Calculated properties

crystal	space group	case	method	formation energy from the elements [eV per atom]
ordered SrCuAl0.5Ga0.5N	#99	1 + 1 superlattice	PBEsol+D3(BJ)-ATM	-0.53